DFT results

Q: What does TASK give for Mn2CoAl in F-43m (remark: doubtful: the run may have ended in a false, metastable or unconverged electronic or spin state)?
A: The highest spin magnetic moment among all atomic sites is 3.770 μB.

Task: estimate the HSE06+D3(BJ) result for triclinic Sb2S3 in P-1, triclinic.
Answer: calculated direct band gap 2.690 eV
When Sb2S3 (Pnma) is measured, the smallest direct gap is 1.72 eV (single crystal, optical absorption).

Q: What does rVV10 give for monoclinic Al2InGaTe2SeS in Cm, monoclinic?
A: The bulk modulus B_0 is 26 GPa.

Q: What does HSEsol give for tetragonal Sc2ZrCo3 in P4/mmm, tetragonal?
A: The magnetic moment is 0.22 μB/atom.